Cu4CoGe2S7 (C2): calculated and measured properties

### Density
| source | value | notes |
|---|---|---|
| measured | 4.396 g/cm³ | monoclinic, from X-ray lattice parameters |
| r2SCAN meta-GGA | 4.46 g/cm³ | calculated |